First-principles data

## sodium–scandium neutral-atom pair in isolation, lowest electronic state found
scalar-relativistic r2SCAN results
energy gap between the two lowest electronic configurations found at 0.9 Å: 0.71 eV
energy gap between the two lowest electronic configurations found at 1 Å: 0.73 eV
energy gap between the two lowest electronic configurations found at 1.1 Å: 0.58 eV
energy gap between the two lowest electronic configurations found at 1.2 Å: 0.21 eV
energy gap between the two lowest electronic configurations found at 1.3 Å: 0.01 eV
energy gap between the two lowest electronic configurations found at 1.4 Å: 0.09 eV

## Lu-doped wurtzite AlN with Lu on 4.17% of cation sites, stress-free, one quasi-random Al46Lu2N48 cell
DFT-LDA results
remark: not checked against measurements
unit-cell dimension a: 3.113 Å
c lattice parameter: 4.965 Å

## CH3C(CH2)OH adsorbed on Ni/Si-terminated NiSi(111)
rev-vdW-DF2 results
remark: this method missed its lab check on binding energies
harmonic Gibbs free energy of adsorption at 10 Pa and 200 °C: -0.33 eV
harmonic Gibbs free energy of adsorption at 10 Pa and 300 °C: -0.04 eV
harmonic Gibbs free energy of adsorption at 10 Pa and 400 °C: 0.25 eV

## hexagonal vanadium diboride
RPBE + Boltzmann transport results
remark: the same calculation in r2SCAN missed its lab check
λ_a at 295 K, electron mean free path from (ρλ)_a/ρ_ph,a: 8.25 nm
EMFP at 295 K, ∥ c (ρλ product / phonon-limited resistivity): 8.98 nm
current-weighted average electronic mean free path in the a direction at 295 K: 8.77 nm
c-axis electron mean free path at 295 K (current-weighted average): 9.42 nm

## CH3CH2CH2C adspecies on the Si termination of CoSi2(111)
r2SCAN+rVV10//rev-vdW-DF2 results
remark: the same calculation in rev-vdW-DF2 missed its lab check
formation energy with CH4(g) and H2(g) as reference states: 3.79 eV

## aqueous-phase scission of the germanium–silicon bond in Ge(GeH3)(SiH3)(OH)-SiH3 (a molecular model for SiGe) by the OH⁻ ion, 3 further explicit waters, etchant at 1 mol/L, associative path
B3LYP-D4/C-PCM results
remark: this method missed its lab check; ωB97M-V's barriers for Ge and SiGe are far above those from measured etch rates
ΔG(lower → upper point) at T = 25 °C using the barrier-determining pair from ωB97M-V: 94.8 kJ mol⁻¹

## addition reaction MoOF4 + HCl → Mo(OH)ClF4 in the gas phase
ωB97X-D3(BJ) results
ΔS of reaction at 1 bar and 298 K: -128.4 J/(mol K)
change in zero-point energy on reaction: 11.9 kJ mol⁻¹

## amorphous SiO2, one NO molecule, at one cell's bottleneck, in a ring of 9 Si and 9 O atoms, centred 2.7 Å from the nearest atom of the undisturbed glass, closest contact N to O 2.57 Å, at the transition state
r2SCAN+rVV10 results
remark: a learned potential made the glass; the search can miss sites where the gas takes an electron or reacts
net Bader charge on the molecule: -0.04 e
on-molecule spin as a fraction of the free-molecule spin (S/S_free): 0.99
length of the intramolecular bond (r_intra): 1.167 Å
displacement of the most displaced atom of the amorphous host: 0.12 Å
energy cost of deforming the glass: 0.03 eV

## gas-phase reaction PbEt4 → PbHEt3 + C2H4
CCSD(T)//ωB97M-V results
remark: not checked against measurements
ΔH‡_298K for a single step: 271.2 kJ mol⁻¹

## cubic BAs (F-43m), Sn on As's site, charge -1, no free-carrier scattering, 1e20 defects/cm³
r2SCAN + T-matrix and Boltzmann transport results
remark: this method missed its lab check on dopants that give free carriers
κ_L reduction at room temperature: 87 %
Δ(1/κ) at room temperature: 4.5 m K/kW

## gaseous ScCl3(SMe2)⁺, doublet, cation of: trichloro(dimethyl sulfide)scandium
ωB97X-D3(BJ) results
shortest center-to-ligand Sc-Cl distance: 2.246 Å
longest Sc(center)–Cl(ligand) distance: 2.352 Å
r(Sc-S): 2.813 Å
smallest angle between two Sc–Cl bonds at the same Sc atom: 113 deg
θ_max(Cl–Sc–Cl): 122 deg
smallest chlorine–scandium–sulfur angle: 64 deg

## amorphous Ga-Zn-O with Ga:Zn = 5:1, Zn atom (bonded to 4 O; 2.46 Å from the defect) at an O vacancy (charge 0; the missing O was bonded to 2 Ga and 1 Zn; nearest metals Ga at 1.6 Å, Ga at 1.8 Å, Zn at 2.5 Å, Ga at 3.0 Å and Ga at 3.3 Å)
DFT (r2SCAN) results
remark: such values missed their lab check; a learned potential made the glass
QCC C_Q for Zn-67: 25.5 MHz
η (EFG): 0.45

## gaseous Hf(OMe)4(CO)⁺, doublet, cation of: carbonyltetramethoxohafnium
ωB97X-D3(BJ) results
θ_max(O–Hf–O): 121 deg

## magnesium at the coincidence interface joining Ru(0001) to β-Si3N4(0001), one solute atom per 1.58 nm², matched at 25:3 surface cells, rotated by 30°, Si3N4 strained by 2.6% and 2.6%
DFT (r2SCAN) results
remark: this method missed its lab check; an idealized interface, with no sites tried inside the Si3N4; includes a transfer of charge that parted faces wouldn't have
change in Griffith work of interfacial separation per solute atom (Rice-Wang, negative if embrittling), solute on the Si3N4 fracture surface: 0.10 eV
areal change in work of separation caused by the solute (negative if embrittling), solute on the Si3N4 fracture surface: 0.01 J m-2

## antipolar orthorhombic (Pbca) ZrO2 with Sr on 6.25% of the cation sites and compensating vacancies on 3.12% of the O sites, with the dopants filling adjacent cation planes in turn, normal to the polar phase's b axis, stress-free, Zr30Sr2O62 cell
HSE06 on r2SCAN+rVV10 geometries results
remark: not checked against measurements
HOMO energy relative to the polar Pca2_1 phase, anion-aligned: -0.01 eV
CBO with respect to the polar Pca21 phase, aligned at the anions: 0.19 eV

## wurtzite GaN(0001) capacitor with shorted RuAl(110) electrodes, 8 cation planes thick, CsCl-type RuAl strained to fit the film, abrupt single-domain model, planes counted from the interface that the polarization points away from
r2SCAN+rVV10 results
remark: not checked against measurements; the electrode is strained by up to 7.6%
polar cation–anion off-centring along the film normal in cation layer 7: 0.64 Å
polar cation–anion off-centring along the film normal in cation layer 8: 0.70 Å

## corundum (aluminum oxide), nitrogen–carbon defect pair (N_O–C_O), charge 0, spin 1/2, about C1 symmetry, nucleus: C with 1 N at 1.54 Å and 3 Al at 1.94 to 2.04 Å, part of the defect and with the most spin
r2SCAN on HSE06 geometries results
remark: in a test radical the isotropic part was over 25% off the all-electron value
A_iso(¹³C): 101 MHz
¹³C anisotropic hyperfine parameter b (A∥ = a + 2b): 63.6 MHz

## silicon (Si) (#227), primary Si recoil, bonded to 4 Si, 144-atom cell at 0 K, kicked along [-1 -0.48 0.9], 16° from pointing at a bonded neighbour, on a line that passes 0.7 Å from the Si atom 2.3 Å ahead, one trajectory after a recoil of 14.3 eV
r2SCAN molecular dynamics results
distance between the recoiling atom and its original site 3.43 fs into the recoil: 0.34 Å
distance between the recoiling atom and its original site 5.83 fs into the recoil: 0.56 Å
distance between the recoiling atom and its original site 8.54 fs into the recoil: 0.77 Å
distance between the recoiling atom and its original site 12.15 fs into the recoil: 0.96 Å
distance between the recoiling atom and its original site 17.54 fs into the recoil: 1.09 Å
distance between the recoiling atom and its original site 25.16 fs into the recoil: 1.19 Å

## the Sc vacancy on Al/Sc-terminated C15 Al2Sc(110), ideal cut, lowest-energy termination
DFT (r2SCAN) results
remark: not checked against measurements; uses lower magnetic states in which it wasn't relaxed; this ideal face wouldn't be stable in equilibrium
attempt frequency ν_0 (Vineyard) along [-110]: 15 THz
imaginary frequency at the top of the migration barrier along [-110], given as a positive number: 3.0 THz

## H-terminated Si0.5Ge0.5(100)-(2×1) with one H per dimer atom, reaction Si-H* + AlMe2(OiPr) → Si-AlMe(OiPr)* + CH4 (ligand exchange on a hydrogen-ended surface), 1.22 nm² cell
r2SCAN+rVV10 results
remark: one random arrangement of the alloy
new Al-Si bond length in the product: 2.45 Å

## c-indium(III) oxide, gold-for-indium substitution, S6-symmetric In site, charge +2, no free-carrier scattering, 1e20 defects/cm³
HSE06 (partly with r2SCAN force constants) + T-matrix and Boltzmann transport results
remark: the same calculation in r2SCAN missed its lab check on dopants that give free carriers
lattice thermal conductivity κ_L at room temperature in the mass-only approximation for defect scattering: 11.8 W/(m K)

## Al3Sc (Pm-3m), Hf on Sc's site
DFT (PBEsol) results
remark: not checked against measurements
ΔE_f relative to the most stable Hf site (Al-rich limit set by E_f = 0 for a native defect): 0.00 eV
ΔE_f relative to the most stable Hf site (Sc-rich limit set by E_f = 0 for a native defect): 0.00 eV
ΔE_f relative to the most stable Hf site (midpoint chemical potentials): 0.00 eV

## Me-amd adsorbed on Ni(111), Me-amd: N,N'-dimethylacetamidinate
optB88-vdW//rev-vdW-DF2 results
remark: the same calculation in rev-vdW-DF2 missed its lab check
ΔE_f (vs. CH4(g), NH3(g), H2(g)): 3.05 eV

## aqueous species GaBr(H2O)5²⁺, octahedral, singlet
B3LYP-D4/C-PCM with 12 explicit outer waters results
mean bond length ⟨Ga–Br⟩: 2.459 Å
mean gallium–oxygen distance for inner-sphere water ligands: 2.022 Å
n_HB donated to outer-shell waters: 9
number of hydrogen bonds donated to the solute by outer-shell water molecules: 1